Simulation summary

Within DFT-PBEsol, the rhombohedral Mg5Zn(10-10) surface (space group R32) (t_film = 4.6 Å) is found to have a workfunction of 3.56 eV.

ScNiCuSn (space group F-43m) was studied in LAK, where its electronic density of states near the Fermi level (within about 0.4 eV) equals 0.378 states/eV per atom.

Within DFT-PBEsol, a La(Sr) center (12-fold site) in monoclinic Sr3Pt4Ge2 (space group C2/m) (sublattice concentration 1/9) is found to have a substitutional energy of -0.65 eV.

the hexagonal CmCl3(10-10) surface (space group P63/m) (t_film = 6.4 Å) was studied in DFT-HSE06, where its E_vac − E_CBM equals 3.04 eV.

An ultrathin sheet of monoclinic Hf2PtSe4Te2 (space group Cm) (thickness of 2 layers) was studied in DFT (LDA) (remark: doubtful), where its VBM depth below vacuum equals 4.89 eV.

Within HISS+SOC, an ultrathin sheet of monoclinic ordered In0.75Ga0.25Se (space group Cm) (thickness of 2 layers) (remark: doubtful) is found to have a VBM depth below vacuum of 6.21 eV.

Within DFT-PBEsol, a (11-20)-oriented slab of BaAg2Al (roughly 11 angstroms thick, using the ordered phase's crystallographic axes, outermost silver atoms replaced by gold) is found to have an electronic density of states near the Fermi level (within about 0.2 eV) of 0.738 states/eV per atom.

Cd substituting for In in SrScPt2In (space group I-4m2) (1 in 5) was studied in DFT-r2SCAN, where its electronic density of states near the Fermi level (within about 0.4 eV) equals 0.605 states/eV per atom.